First-principles data

crystal & system & method & remark & relative enthalpy at 298 K (vs. separated reactants) [kJ mol⁻¹] \\
\hline
reactant complex (RC) of the protolysis Al(NH$_2$)F$_2$(g) + NH$_3$(g) → Al(NH$_2$)$_2$F(g) + HF(g) & spin-zero state & PBE0-D3(BJ)//ωB97X-D3(BJ) & not checked against measurements & -133.1 \\